trigonal NbW₃Mo₂C₃ (P3m1, No. 156) was studied in r2SCAN, where its electronic density of states near the Fermi level (within about 0.2 eV) equals 0.445 states/eV per atom.
monoclinic GaNbO₄ (P2/c, No. 13) was studied in r2SCAN, where its E − E(C2/m) equals 0.08 meV/atom.
trigonal NaLiSrSe₂ (P3m1, No. 156) was studied in r2SCAN, where its V/N equals 26 Å3/atom.
orthorhombic Hf₂ZrVN₄ (Pmmm, No. 47) was studied in MACE-MPA-0 (machine-learned potential), where its formation energy per atom equals -1.6 eV/atom.